When a dilute Hf solute in WGe2 in Pnma is calculated with r2SCAN meta-GGA (remark: it replaces W), the solution energy referenced to the solute chemical potential at saturation is 0.69 eV and the solute-induced volume change is 6.8 Å³ per solute atom. When a dilute Sn solute in Ga2NiY in Cmcm, orthorhombic is calculated with r2SCAN meta-GGA (remark: it replaces Ga), the solution energy referenced to the solute chemical potential at saturation is 0.13 eV and the solute-induced volume change is 6.8 Å³ per solute atom. We ran r2SCAN meta-GGA on a dilute Ga solute in GeMn2 in P63/mmc, hexagonal (remark: it replaces Ge) and found that its solution energy referenced to the solute chemical potential at saturation is -0.17 eV and its solute-induced volume change is 0.1 Å³ per solute atom. We ran r2SCAN meta-GGA on a dilute In solute in CaZn2 in P63/mmc (remark: it replaces Zn) and found that its solution energy referenced to the solute chemical potential at saturation is 0.18 eV and its solute-induced volume change is 10.5 Å³ per solute atom. We ran r2SCAN meta-GGA on a dilute Mn solute in Ca2Cu3Rh in R-3m, rhombohedral (remark: it replaces Cu) and found that its solution energy referenced to the solute chemical potential at saturation is 0.30 eV, its solute-induced volume change is 6.0 Å³ per solute atom and its magnetic moment m of the solute is 3.8 Bohr magnetons. We ran r2SCAN meta-GGA on a dilute Sb solute in NiPdSi2 in P21/m, monoclinic (remark: it replaces Si) and found that its solution energy referenced to the solute chemical potential at saturation is 0.98 eV and its solute-induced volume change is 11.0 Å³ per solute atom. When a dilute Mn solute in L12 FeNi3 is calculated with r2SCAN meta-GGA (remark: it replaces Fe), the solution energy referenced to the solute chemical potential at saturation is -0.03 eV, the solute-induced volume change is 1.4 Å³ per solute atom and the magnetic moment m of the solute is 3.6 Bohr magnetons. We ran r2SCAN meta-GGA on a dilute Al solute in Sn3Y5 in P63/mcm, hexagonal (remark: it replaces Sn) and found that its solution energy referenced to the solute chemical potential at saturation is -0.03 eV and its solute-induced volume change is -2.5 Å³ per solute atom. We ran r2SCAN meta-GGA on a dilute Sb solute in orthorhombic PtSi (remark: it replaces Si) and found that its solution energy referenced to the solute chemical potential at saturation is 1.61 eV and its solute-induced volume change is 10.2 Å³ per solute atom. When a dilute Sn solute in HfNi2Sb in P63/mmc, hexagonal is calculated with r2SCAN meta-GGA (remark: it replaces Sb), the solution energy referenced to the solute chemical potential at saturation is 0.15 eV and the solute-induced volume change is 0.4 Å³ per solute atom. We ran r2SCAN meta-GGA on a dilute As solute in hexagonal Si3V5 (remark: it replaces Si) and found that its solution energy referenced to the solute chemical potential at saturation is 0.22 eV and its solute-induced volume change is 2.0 Å³ per solute atom. We ran r2SCAN meta-GGA on a dilute Al solute in fluorite-type PtSn2 in Fm-3m, cubic (remark: it replaces Sn) and found that its solution energy referenced to the solute chemical potential at saturation is 0.15 eV and its solute-induced volume change is -10.4 Å³ per solute atom. When a dilute Cr solute in CsCl-type ReTi is calculated with r2SCAN meta-GGA (remark: it replaces Re), the solution energy referenced to the solute chemical potential at saturation is 0.14 eV, the solute-induced volume change is 1.0 Å³ per solute atom and the magnetic moment m of the solute is 2.8 Bohr magnetons. When a dilute Au solute in FePTi in Pnma, orthorhombic is calculated with r2SCAN meta-GGA (remark: it replaces P), the solution energy referenced to the solute chemical potential at saturation is 1.61 eV and the solute-induced volume change is 12.4 Å³ per solute atom. We ran r2SCAN meta-GGA on a dilute Sb solute in B3CNb3 in Cmcm, orthorhombic (remark: it replaces Nb) and found that its solution energy referenced to the solute chemical potential at saturation is 5.08 eV and its solute-induced volume change is 4.5 Å³ per solute atom. We ran r2SCAN meta-GGA on a dilute Al solute in YbAuIn in P-62m (remark: it replaces In) and found that its solution energy referenced to the solute chemical potential at saturation is 0.14 eV and its solute-induced volume change is -6.9 Å³ per solute atom. When a dilute Te solute in theta-Al2Cu is calculated with r2SCAN meta-GGA (remark: it replaces Al), the solution energy referenced to the solute chemical potential at saturation is 2.27 eV, the solute-induced volume change is 12.2 Å³ per solute atom and the vacancy–solute binding energy at the most strongly binding neighbor site is 0.48 eV. When a dilute Si solute in Pb3SZr5 in P63/mcm, hexagonal is calculated with r2SCAN meta-GGA (remark: it replaces S), the solution energy referenced to the solute chemical potential at saturation is 0.29 eV and the solute-induced volume change is 3.0 Å³ per solute atom. When a dilute As solute in Ge4Y3 in Cmcm, orthorhombic is calculated with r2SCAN meta-GGA (remark: it replaces Ge), the solution energy referenced to the solute chemical potential at saturation is 0.64 eV and the solute-induced volume change is 0.1 Å³ per solute atom. When dilute Zr on the Mo site in CMo2 in P-31m, trigonal is calculated with r2SCAN meta-GGA, the solution energy referenced to the solute chemical potential at saturation is 0.63 eV and the solute-induced volume change is 5.2 Å³ per solute atom. When a dilute Al solute in Mo3Pd2N in P4132 is calculated with r2SCAN meta-GGA (remark: it replaces Pd), the solution energy referenced to the solute chemical potential at saturation is 0.55 eV and the solute-induced volume change is 0.1 Å³ per solute atom. We ran r2SCAN meta-GGA on a dilute Al solute in CN3Ti4 in Pm-3m, cubic (remark: it replaces Ti) and found that its solution energy referenced to the solute chemical potential at saturation is 0.97 eV and its solute-induced volume change is -1.8 Å³ per solute atom. When a dilute Cu solute in NbPRu in Pnma, orthorhombic is calculated with r2SCAN meta-GGA (remark: it replaces Ru), the solution energy referenced to the solute chemical potential at saturation is 0.77 eV and the solute-induced volume change is -1.5 Å³ per solute atom. We ran r2SCAN meta-GGA on a dilute Sb solute in ScPdGe in P-62m (remark: it replaces Ge) and found that its solution energy referenced to the solute chemical potential at saturation is 0.61 eV and its solute-induced volume change is 9.2 Å³ per solute atom. When a dilute Ag solute in eta-Fe3NW3 is calculated with r2SCAN meta-GGA (remark: it replaces W), the solution energy referenced to the solute chemical potential at saturation is 1.64 eV and the solute-induced volume change is 2.9 Å³ per solute atom. When a dilute Ca solute in Cu6O8Y in Fm-3m, cubic is calculated with r2SCAN meta-GGA (remark: it replaces Y), the solution energy referenced to the solute chemical potential at saturation is 0.65 eV and the solute-induced volume change is -4.3 Å³ per solute atom. When a dilute Rh solute in Ni2SiY in Pnma, orthorhombic is calculated with r2SCAN meta-GGA (remark: it replaces Ni), the solution energy referenced to the solute chemical potential at saturation is 0.22 eV and the solute-induced volume change is 4.0 Å³ per solute atom. When a dilute In solute in beta-NV2 is calculated with r2SCAN meta-GGA (remark: it replaces V), the solution energy referenced to the solute chemical potential at saturation is 3.58 eV and the solute-induced volume change is 8.1 Å³ per solute atom. When a dilute Mn solute in BaAu2 in P6/mmm is calculated with r2SCAN meta-GGA (remark: it replaces Au), the solution energy referenced to the solute chemical potential at saturation is 0.53 eV, the solute-induced volume change is -2.1 Å³ per solute atom and the magnetic moment m of the solute is 4.3 Bohr magnetons. When a dilute Fe solute in Zr3GaC2 in P63/mmc is calculated with r2SCAN meta-GGA (remark: it replaces Ga), the solution energy referenced to the solute chemical potential at saturation is 1.57 eV, the solute-induced volume change is -1.9 Å³ per solute atom and the magnetic moment m of the solute is 3.0 Bohr magnetons. We ran r2SCAN meta-GGA on a dilute Mo solute in GdRu2SiC in Cmcm (remark: it replaces Si) and found that its solution energy referenced to the solute chemical potential at saturation is 0.21 eV and its solute-induced volume change is 5.9 Å³ per solute atom. We ran r2SCAN meta-GGA on a dilute La solute on W's site in beta-WB in Cmcm and found that its solution energy referenced to the solute chemical potential at saturation is 5.52 eV and its solute-induced volume change is 13.1 Å³ per solute atom.